DFT results

triclinic Er₂Co(SO₄)₂(TeO₃)₂ (P1̄, No. 2)
functional: r²SCAN+U
Curie–Weiss temperature excluding 4f moments: -1.8 K

double perovskite Sr₂TmRuO₆
functional: r²SCAN
Curie–Weiss temperature excluding 4f moments: -225 K

NaPr2RuO6 (P21/c)
functional: r²SCAN
Curie–Weiss temperature excluding 4f moments: -57 K

NaPr2IrO6 (P21/c)
functional: r²SCAN
Curie–Weiss temperature excluding 4f moments: 11 K

monoclinic Ba₂PrRuO₆ (C2/m, No. 12)
functional: r²SCAN
Curie–Weiss temperature excluding 4f moments: -206 K

Tb3ReO7 (Amm2)
functional: r²SCAN
remark: With all its spins parallel, the crystal lies 131 meV per spin above this order in r2SCAN, which is far more than in the model. So its spins don't follow the model, and none of these values can be relied on
Curie–Weiss temperature excluding 4f moments: -216 K